Simulation summary

DFT-PBEsol predicts that NbPt$_2$ (Immm) has a density of states within about 0.4 eV of the Fermi level of 0.548 states/eV per atom.

PET-OMat-S+D3(BJ) (machine-learned potential) predicts that Rb$_2$LiIrH$_6$ (P-3m1) has an elastic constant C11 of 36.85 GPa, an elastic constant C12 of 9.95 GPa, an elastic constant C13 of -8.29 GPa, an elastic constant C33 of 50.66 GPa and an elastic constant C44 of -0.53 GPa.

r2SCAN+rVV10 predicts that the (100) surface plane of Ti$_5$Si (Cmmm) (9.8 Å slab) has a density of states within about 0.2 eV of the Fermi level of 1.244 states/eV per atom.

DFT-PBEsol gives a Sb dopant on a Fe site (SbFe) (next to 8 Fe) in Fe$_3$Ge (Fm-3m) (1 of 24 replaced) a density of states within about 0.4 eV of the Fermi level of 0.893 states/eV per atom, a spin polarisation near the Fermi level of 11.19 %, a net spin moment of the cell of 34.67 μB and a largest spin moment on one atom of 2.620 μB.

DFT (LDA) predicts that the (001) surface of KHgSe (C2/m) (21.7 Å film) has an ionization potential of 3.56 eV.

hybrid DFT (HSE06) predicts that the (100) surface plane of Ga$_6$PAs$_5$ (C2) (17.9 Å slab) has an ionization potential of 5.37 eV.

r2SCAN+SOC predicts that a neutral Cu vacancy defect (VCu) (site 1 of 2) in SrCu (Pnma) (32-atom host supercell) has a density of states within about 0.4 eV of the Fermi level of 0.554 states/eV per atom.

DFT-PBEsol gives BaSr3TiCoO8 (Amm2) a net moment of 0.07 μB per atom.

rSCAN predicts that a neutral S vacancy defect (VS) (site 3 of 4) in NbW$_2$MoS$_8$ (Pmm2) (24-atom supercell, elemental reference states) (remark: doubtful: it includes the strain energy of another functional's geometry) has a defect formation energy of 2.55 eV.

r2SCAN+SOC predicts that the (11-20) surface plane of HfTiInN (P-3m1) (7.9 Å slab) (remark: doubtful) has a density of states within about 0.2 eV of the Fermi level of 0.553 states/eV per atom.

DFT (r2SCAN) gives a neutral O interstitial defect (O$_\text{i}$) in CaMnRhP$_2$ (I-4m2) (25-atom host supercell) a density of states within about 0.4 eV of the Fermi level of 0.408 states/eV per atom.

HSE12s gives a vanadium dopant on a Cu site in rhombohedral β-CuCNS (with 6.25% vanadium) a calculated gap between filled and empty levels of 1.920 eV, a net spin moment of the cell of 4 μB and a largest spin moment on one atom of 2.949 μB.

DFT (r2SCAN) gives the (100) surface plane of Pd$_3$Se$_2$ (Cmcm) (7.1 Å slab) a calculated band gap of 0.00 eV.

hybrid DFT (HSE06) gives the (11-20) surface of RaCoO6At (P312) (5.2 Å film) a calculated band gap of 2.51 eV.

DFT-PBEsol predicts that a Cd dopant on an In site (CdIn) in Mg$_5$PdIn (P4/mmm) (1 of 4 replaced) has a substitution energy of 0.22 eV.

r2SCAN+rVV10 predicts that a Mo dopant on a W site (MoW) in TiW$_2$NbSe$_8$ (P-6m2) (1 of 8 replaced) has a substitution energy of -0.46 eV.